DFT results

Within r2SCAN, Pt3CuB [C2/m] is found to have an unscreened free-electron (Drude) plasma energy of 5.48 eV, a lowest principal unscreened plasma frequency of 5.05 eV, a lowest plasmon energy of 20.87 eV, a localized surface plasmon resonance quality factor −ε_1/ε_2 at 633 nm of 0.53, an opaque-surface solar absorptance α_sol of 34 % and a daylight transmittance of a 10 nm film of 30 %.

Sc2MgAg3 [P-3m1] was studied in r2SCAN, where its unscreened free-electron (Drude) plasma energy equals 3.78 eV, its lowest plasmon energy equals 11.05 eV, its localized surface plasmon resonance quality factor −ε_1/ε_2 at 633 nm equals 0.50, its opaque-surface solar absorptance α_sol equals 37 %, its daylight transmittance of a 10 nm film equals 44 % and its hyperbolic bandwidth equals 0.00 eV.

Within r2SCAN, SrMg3Ga2 [Immm] is found to have an unscreened free-electron (Drude) plasma energy of 3.66 eV, a lowest principal unscreened plasma frequency of 2.82 eV, a lowest plasmon energy of 11.77 eV, a localized surface plasmon resonance quality factor −ε_1/ε_2 at 633 nm of 0.07, an opaque-surface solar absorptance α_sol of 40 % and a daylight transmittance of a 10 nm film of 17 %.

Hf2RhCu [P4/mmm] was studied in r2SCAN, where its unscreened free-electron (Drude) plasma energy equals 5.20 eV, its lowest principal unscreened plasma frequency equals 4.35 eV, its lowest plasmon energy equals 13.48 eV, its localized surface plasmon resonance quality factor −ε_1/ε_2 at 633 nm equals 0.41, its opaque-surface solar absorptance α_sol equals 41 % and its daylight transmittance of a 10 nm film equals 35 %.

ScHf3C4 [P2/c] was studied in r2SCAN, where its unscreened free-electron (Drude) plasma energy equals 4.96 eV, its lowest principal unscreened plasma frequency equals 4.86 eV, its lowest plasmon energy equals 15.87 eV, its localized surface plasmon resonance quality factor −ε_1/ε_2 at 633 nm equals 0.23, its opaque-surface solar absorptance α_sol equals 44 % and its daylight transmittance of a 10 nm film equals 39 %.

Within r2SCAN, Mg2Ir3PdSi4 [P-4m2] is found to have an unscreened free-electron (Drude) plasma energy of 4.06 eV, a lowest principal unscreened plasma frequency of 2.92 eV, a lowest plasmon energy of 19.66 eV, a localized surface plasmon resonance quality factor −ε_1/ε_2 at 633 nm of 0.27, an opaque-surface solar absorptance α_sol of 38 % and a daylight transmittance of a 10 nm film of 23 %.

Within r2SCAN, Mn2GaGe [I4mm] is found to have an unscreened free-electron (Drude) plasma energy of 3.54 eV, a lowest principal unscreened plasma frequency of 1.23 eV, a lowest plasmon energy of 15.44 eV, an opaque-surface solar absorptance α_sol of 44 %, a daylight transmittance of a 10 nm film of 19 % and a hyperbolic bandwidth of 0.12 eV.

TaNiIr2 [P4/mmm] was studied in r2SCAN, where its unscreened free-electron (Drude) plasma energy equals 4.16 eV, its lowest principal unscreened plasma frequency equals 3.59 eV, its lowest plasmon energy equals 15.12 eV, its opaque-surface solar absorptance α_sol equals 41 %, its daylight transmittance of a 10 nm film equals 10 % and its hyperbolic bandwidth equals 0.00 eV.

Within r2SCAN, CaEuPd4Tl2 [P-6m2] is found to have an unscreened free-electron (Drude) plasma energy of 4.46 eV, a lowest principal unscreened plasma frequency of 3.10 eV, a lowest plasmon energy of 10.26 eV, a localized surface plasmon resonance quality factor −ε_1/ε_2 at 633 nm of 0.61, an opaque-surface solar absorptance α_sol of 35 % and a daylight transmittance of a 10 nm film of 41 %.

Hf2Pd3CuAl2 [P3m1] was studied in r2SCAN, where its unscreened free-electron (Drude) plasma energy equals 3.84 eV, its lowest principal unscreened plasma frequency equals 2.02 eV, its lowest plasmon energy equals 14.15 eV, its opaque-surface solar absorptance α_sol equals 49 %, its daylight transmittance of a 10 nm film equals 34 % and its hyperbolic bandwidth equals 0.00 eV.

Ba3Pt2Sn4 [C2/m] was studied in r2SCAN, where its unscreened free-electron (Drude) plasma energy equals 2.74 eV, its lowest principal unscreened plasma frequency equals 1.79 eV, its lowest plasmon energy equals 10.64 eV, its opaque-surface solar absorptance α_sol equals 51 %, its daylight transmittance of a 10 nm film equals 34 % and its hyperbolic bandwidth equals 0.00 eV.

ZrTaCo2Ir2Zn2 [P-4m2] was studied in r2SCAN, where its unscreened free-electron (Drude) plasma energy equals 3.76 eV, its lowest principal unscreened plasma frequency equals 3.51 eV, its lowest plasmon energy equals 15.65 eV, its opaque-surface solar absorptance α_sol equals 49 %, its daylight transmittance of a 10 nm film equals 22 % and its hyperbolic bandwidth equals 0.00 eV.

Within r2SCAN, Sc2Rh2Zn [Immm] is found to have an unscreened free-electron (Drude) plasma energy of 4.46 eV, a lowest principal unscreened plasma frequency of 3.44 eV, a lowest plasmon energy of 11.99 eV, an opaque-surface solar absorptance α_sol of 44 %, a daylight transmittance of a 10 nm film of 27 % and a hyperbolic bandwidth of 0.00 eV.

Within r2SCAN, Sr2IrIn8 [P4/mmm] is found to have an unscreened free-electron (Drude) plasma energy of 4.52 eV, a lowest principal unscreened plasma frequency of 3.40 eV, a lowest plasmon energy of 11.53 eV, a localized surface plasmon resonance quality factor −ε_1/ε_2 at 633 nm of 0.80, an opaque-surface solar absorptance α_sol of 28 % and a daylight transmittance of a 10 nm film of 22 %.

Mo4ZnAlC2 [P-6m2] was studied in r2SCAN, where its unscreened free-electron (Drude) plasma energy equals 4.63 eV, its lowest principal unscreened plasma frequency equals 2.40 eV, its lowest plasmon energy equals 20.37 eV, its opaque-surface solar absorptance α_sol equals 45 %, its daylight transmittance of a 10 nm film equals 29 % and its hyperbolic bandwidth equals 0.00 eV.

Ta2Ru5SiB2 [P4/mbm] was studied in r2SCAN, where its unscreened free-electron (Drude) plasma energy equals 3.30 eV, its lowest principal unscreened plasma frequency equals 1.80 eV, its opaque-surface solar absorptance α_sol equals 49 %, its daylight transmittance of a 10 nm film equals 17 %, its hyperbolic bandwidth equals 0.00 eV and its mean imaginary dielectric constant ε₂ due to interband transitions at wavelengths of 800 to 2500 nm equals 13.

Sc10Si3As3 [P-62m] was studied in r2SCAN, where its unscreened free-electron (Drude) plasma energy equals 2.29 eV, its lowest principal unscreened plasma frequency equals 2.17 eV, its lowest plasmon energy equals 16.24 eV, its opaque-surface solar absorptance α_sol equals 53 %, its daylight transmittance of a 10 nm film equals 31 % and its hyperbolic bandwidth equals 0.00 eV.

Within r2SCAN, PrRe4Si2 [Cmmm] is found to have an unscreened free-electron (Drude) plasma energy of 3.59 eV, a lowest principal unscreened plasma frequency of 2.22 eV, a lowest plasmon energy of 18.41 eV, an opaque-surface solar absorptance α_sol of 52 %, a daylight transmittance of a 10 nm film of 32 % and a hyperbolic bandwidth of 0.00 eV.

Within r2SCAN, ScZr2Pd3 [P4/mmm] is found to have an unscreened free-electron (Drude) plasma energy of 5.17 eV, a lowest principal unscreened plasma frequency of 4.22 eV, a lowest plasmon energy of 11.23 eV, a localized surface plasmon resonance quality factor −ε_1/ε_2 at 633 nm of 1.2, an opaque-surface solar absorptance α_sol of 35 % and a daylight transmittance of a 10 nm film of 55 %.

Zr6TiSb2 [P-62m] was studied in r2SCAN, where its unscreened free-electron (Drude) plasma energy equals 1.53 eV, its lowest principal unscreened plasma frequency equals 1.40 eV, its lowest plasmon energy equals 16.71 eV, its localized surface plasmon resonance quality factor −ε_1/ε_2 at 633 nm equals 0.25, its opaque-surface solar absorptance α_sol equals 42 % and its daylight transmittance of a 10 nm film equals 26 %.

YHf4Ru5 [P4/mmm] was studied in r2SCAN, where its unscreened free-electron (Drude) plasma energy equals 4.35 eV, its lowest principal unscreened plasma frequency equals 3.90 eV, its lowest plasmon energy equals 12.45 eV, its opaque-surface solar absorptance α_sol equals 47 %, its daylight transmittance of a 10 nm film equals 24 % and its hyperbolic bandwidth equals 0.00 eV.

Within r2SCAN, Li6Tl3In [P21/m] is found to have an unscreened free-electron (Drude) plasma energy of 4.93 eV, a lowest principal unscreened plasma frequency of 4.50 eV, a lowest plasmon energy of 10.55 eV, a localized surface plasmon resonance quality factor −ε_1/ε_2 at 633 nm of 1.4, an opaque-surface solar absorptance α_sol of 19 % and a daylight transmittance of a 10 nm film of 23 %.

ordered Zr0.5Ti0.5Rh3 [P63/mmc] was studied in r2SCAN, where its unscreened free-electron (Drude) plasma energy equals 4.64 eV, its lowest principal unscreened plasma frequency equals 4.44 eV, its lowest plasmon energy equals 10.10 eV, its opaque-surface solar absorptance α_sol equals 35 %, its daylight transmittance of a 10 nm film equals 12 % and its hyperbolic bandwidth equals 0.00 eV.

Pd5HgSe [P4/mmm] was studied in r2SCAN, where its unscreened free-electron (Drude) plasma energy equals 2.96 eV, its lowest principal unscreened plasma frequency equals 2.87 eV, its localized surface plasmon resonance quality factor −ε_1/ε_2 at 633 nm equals 0.29, its opaque-surface solar absorptance α_sol equals 37 %, its daylight transmittance of a 10 nm film equals 23 % and its hyperbolic bandwidth equals 0.00 eV.